When ReIr5 (Cmmm) is calculated with DFT (LDA), the density of states within about 0.2 eV of the Fermi level is 0.782 states/eV per atom.
When InAuSb2 (Pmm2) (in the InGaSb2 lattice) is calculated with DFT-r2SCAN (remark: doubtful: the cells may differ in a second way, such as a distortion that only some of them made, so their differences needn't come from the stated change), the density of states within about 0.2 eV of the Fermi level is 0.423 states/eV per atom and the mean Fermi velocity is 9.728 10⁵ m/s.
When Zr2Ti3VO2 (Imm2) (-3.6% axial strain along [010] at fixed cross-section) is calculated with HSE12s, the density of states within about 0.2 eV of the Fermi level is 0.429 states/eV per atom.
When Nb5Pb (Cmmm) is calculated with DFT-HSE06, the density of states within about 0.2 eV of the Fermi level is 0.613 states/eV per atom.
We ran HSE12+SOC on Nb4N2SnS (P-6m2) and found that its density of states within about 0.2 eV of the Fermi level is 0.514 states/eV per atom.
When CaScSe2 (R-3m) (on the lattice of CaYSe2) is calculated with HSE12s+SOC, the density of states within about 0.2 eV of the Fermi level is 0.456 states/eV per atom and the mean Fermi velocity is 4.943 10⁵ m/s.
When Y2CrN (R-3m) (+3% biaxial strain in the (0001) plane, other dimensions held) is calculated with DFT-r2SCAN, the density of states within about 0.2 eV of the Fermi level is 0.487 states/eV per atom, the mean Fermi velocity is 3.255 10⁵ m/s, the spin polarisation near the Fermi level is 14.74 %, the largest spin moment on one atom is 4.242 μB, the energy relative to the unstrained cell is 21.16 meV/atom and the mean in-plane stress, positive in tension is 5.207 GPa.
We ran r²SCAN+SOC on V2SSe2Te (P3m1) and found that its density of states within about 0.2 eV of the Fermi level is 0.553 states/eV per atom, its largest spin moment on one atom is 1.494 μB and its largest orbital moment on one atom, in size is 0.037 μB.